crystal, system, functional, remark, "log10 of the equilibrium fractional coverage by the intact molecule, ignoring reactions (250 °C)"
amorphous SiO2 with 4.1 OH per nm², "tricarbonyl(trimethylenemethane)ruthenium adsorbed on a full inhibitor layer of trimethoxy(phenyl)silane (bound by SiPh(OMe)3 + H* → SiC8H11O2* + CH4O; 2.1 per nm²), 1.45 nm² cell, gas at 10 Pa", transition-state theory on r²SCAN+rVV10, not checked against measurements; one patch of a glass that a learned potential made; the slab has a lower form; with estimated vibrations, -7.9
a-Si3N4 with 4.3 NH2/nm² and 4.3 NH/nm², "RuO4 adsorbed on a full inhibitor layer of benzenethiol (bound by PhSH + NH2* → C6H5S* + NH3; 3.4 per nm²), surface cell area 1.16 nm², p = 10 Pa", transition-state theory on optB88-vdW//r²SCAN+rVV10, not checked against measurements; one patch of a glass that a learned potential made; the slab has a lower form; with estimated vibrations, -8.1
amorphous Al2O3 surface with an OH density of 7.2 nm⁻², "MoO2Br2 adsorbed, surface cell area 1.11 nm², p = 10 Pa", transition-state theory on optB88-vdW//r²SCAN+rVV10, not checked against measurements; includes a surface proton's move; one patch of a glass that a learned potential made; the slab has a lower form, -0.2
bare Mo(110), "tricarbonyl(cycloheptatriene)molybdenum adsorbed on a full inhibitor layer of acetylacetone (enol) (bound by Hacac → C5H7O2* + ½ H2; 3.3 per nm²), less one molecule per cell,, 1.54 nm² cell, gas at 10 Pa", transition-state theory on optB88-vdW//r²SCAN+rVV10, not checked against measurements; with estimated vibrations, -3.7
clean ruthenium (0001) surface, "bis(ethylcyclopentadienyl)ruthenium adsorbed on a full inhibitor layer of hexamethyldisilazane (bound by SiMe3(NHSiMe3) → Si2C6H18N* + ½ H2; 1.9 per nm²), surface cell area 1.57 nm², p = 10 Pa", transition-state theory on r²SCAN+rVV10, not checked against measurements; with estimated vibrations, -8.3
bare TiN(100), "bis(ethylbenzene)molybdenum adsorbed on a full inhibitor layer of butanal (bound by butanal → C4H7O* + ½ H2; 5.6 per nm²), 1.78 nm² cell, gas at 10 Pa", transition-state theory on optB88-vdW//r²SCAN+rVV10, not checked against measurements; its electronic state is in doubt; with estimated vibrations, -6.4
amorphous TiO2 surface with an OH density of 4.1 nm⁻², "HfCl4 adsorbed on a full inhibitor layer of pyridine (bound by pyridine + H* → C5H6N*; 1.4 per nm²), less one molecule per cell,, surface cell area 1.46 nm², p = 10 Pa", transition-state theory on rev-vdW-DF2//r²SCAN+rVV10, not checked against measurements; one patch of a glass that a learned potential made; with estimated vibrations, 0.0
clean copper (111) surface, "(cyclopentadienyl)tris(dimethylamido)hafnium adsorbed on a full inhibitor layer of HCOOH (bound by HCOOH → CHO2* + ½ H2; 6.7 per nm²), less one molecule per cell,, surface cell area 1.48 nm², p = 10 Pa", transition-state theory on rev-vdW-DF2//r²SCAN+rVV10, "not checked against measurements; the inhibitors move aside, over an unknown barrier; with estimated vibrations", -7.2
H-passivated Si(100)-2×1 with each dimer atom bonded to one H, "butanethiol adsorbed, surface cell area 1.18 nm², p = 10 Pa", transition-state theory on rev-vdW-DF2//r²SCAN+rVV10, not checked against measurements, -9.6
amorphous HfO2 with 6.7 OH per nm², "tetrakis(ethylmethylamido)hafnium adsorbed on a full inhibitor layer of butylphosphonic acid (bound by BuPO3H2 + OH* → PC4H10O3* + H2O; 3.3 per nm²), 1.19 nm² cell, gas at 10 Pa", transition-state theory on ωB97M-V//r²SCAN+rVV10, not checked against measurements; one patch of a glass that a learned potential made; with estimated vibrations, -8.8
bare W(110), "tetrakis(tert-butoxo)hafnium adsorbed on a full inhibitor layer of 3-hexyne (bound by hexyne → C6H9* + ½ H2; 3.4 per nm²), 1.48 nm² cell, gas at 10 Pa", transition-state theory on rev-vdW-DF2//r²SCAN+rVV10, not checked against measurements; with estimated vibrations, -11.0
bare Co(0001), "HfCl4 adsorbed on a full inhibitor layer of 3-hexyne (bound by hexyne → C6H9* + ½ H2; 3.4 per nm²), less one molecule per cell,, 1.47 nm² cell, gas at 10 Pa", transition-state theory on optB88-vdW//r²SCAN+rVV10, not checked against measurements; with estimated vibrations, -6.0